Calculated properties

amorphous InGaZnO4 of low density (4.75 g/cm³), O atom (bonded to 1 In, 1 Ga and 1 Zn; 3.59 Å from the defect) at an O vacancy (charge +2; the missing O was bonded to 2 In and 1 Zn; nearest metals Zn at 2.4 Å, Zn at 2.8 Å, In at 2.9 Å, Ga at 3.9 Å and Zn at 4.0 Å) by LAK on r2SCAN geometries (remark: such values missed their lab check; a learned potential made the glass; includes a lasting rearrangement of the glass) → quadrupole coupling C_Q of ¹⁷O 5.61 MHz
Y-doped wurtzite Al0.75Sc0.25N with Y on 8.33% of cation sites, zero stress, one Al32Sc12Y4N48 special quasirandom structure (SQS), single-domain by HSE06 (remark: not checked against measurements) → piezoelectric constant e33 2.40 C/m², piezoelectric constant e31 -0.73 C/m², piezoelectric constant e15 -0.29 C/m², piezoelectric constant e31,f of a clamped film -2.13 C/m²